At the r2SCAN+U and PBEsol+U level, SrNi2Fe(PO4)3 (Imma) shows an ε_inf of 3.61, a lattice contribution to the permittivity ε_latt of 5.22, an index of refraction of 1.90, an optical anisotropy Δn of 0.052, a R (below Eg) of 0.096 and an electronic polarisability of 24.8 Å³ per formula unit.